Q: What does PBEsol give for rhombohedral Bi₂Cs₂K₂Zn in R-3m?
A: The θ_D from elastic constants is 105.0 K.

Q: What does HSE06 give for monoclinic In₅Zn₂Zr₄ in P2/m?
A: The θ_D from elastic constants is 335.3 K.

Q: What does MACE-MPA-0 (machine-learned potential) give for monoclinic AgCu₅O₂ in Cm?
A: The θ_D from elastic constants is 240.8 K.

Task: estimate the PBEsol result for hexagonal MoNi₂ in P6/mmm.
Answer: θ_D from elastic constants 483.0 K

Task: estimate the MACE-MPA-0 (machine-learned potential) result for orthorhombic Co₂MnPt₅ in Fmm2.
Answer: θ_D from elastic constants 288.0 K

Task: estimate the PBEsol result for orthorhombic SnZr₂ in Pnma.
Answer: θ_D from elastic constants 313.9 K

Task: estimate the PBEsol result for monoclinic B₂NiRh₃ in C2/m.
Answer: θ_D from elastic constants 381.3 K

Task: estimate the PET-OMAD-S (machine-learned potential) result for orthorhombic ordered In₀.₅Ga₀.₅P₀.₅As₀.₅ in P222₁.
Answer: θ_D from elastic constants 288.9 K

Q: What does PBEsol give for Hf2GaN in R3m?
A: The θ_D from elastic constants is 402.4 K.

Task: estimate the PET-MAD-S 1.6 (machine-learned potential) result for trigonal AgBi₈Cu₃Pt₄ in P-3m1.
Answer: θ_D from elastic constants 172.8 K

Task: estimate the PBEsol result for monoclinic N₂S₂Sr₅ in C2/m.
Answer: θ_D from elastic constants 292.0 K

Task: estimate the LDA result for Pb3Se2S in Cmcm.
Answer: θ_D from elastic constants 193.7 K

Task: estimate the PBEsol result for orthorhombic Pt₃Ti₂ in Cmcm.
Answer: θ_D from elastic constants 284.4 K

Task: estimate the PBEsol result for rhombohedral BaInPt₂ in R-3m.
Answer: θ_D from elastic constants 182.8 K

Task: estimate the PBEsol result for orthorhombic Al₂Ni₃ in Fdd2.
Answer: θ_D from elastic constants 492.9 K

Task: estimate the MACE-MPA-0 (machine-learned potential) result for Ta2NbMo13 in P4/mmm.
Answer: θ_D from elastic constants 412.4 K

Task: estimate the MACE-MPA-0 (machine-learned potential) result for Sr2CuAgZn in Cm.
Answer: θ_D from elastic constants 185.1 K

Task: estimate the PBEsol result for tetragonal ordered Sr₀.₈Ca₀.₂O in I4/m.
Answer: θ_D from elastic constants 467.9 K

Task: estimate the r2SCAN result for NbMo5 in C2/m.
Answer: θ_D from elastic constants 453.5 K

Task: estimate the r2SCAN result for cubic CaH₆RuSr in F-43m.
Answer: θ_D from elastic constants 460.8 K

Q: What does PET-MAD-S 1.6 (machine-learned potential) give for rhombohedral ordered Ba₀.₅Sr₀.₃₇₅Ca₀.₁₂₅Te in R-3m?
A: The θ_D from elastic constants is 193.9 K.

Task: estimate the PBEsol result for CsNaCuP in P21/m.
Answer: θ_D from elastic constants 182.4 K

Q: What does r2SCAN give for CaMgCu in Pbcm?
A: The θ_D from elastic constants is 308.7 K.

Q: What does r2SCAN give for tetragonal ordered Sn₀.₂₅Ge₀.₂₅Si₀.₅C in I-4?
A: The θ_D from elastic constants is 793.1 K.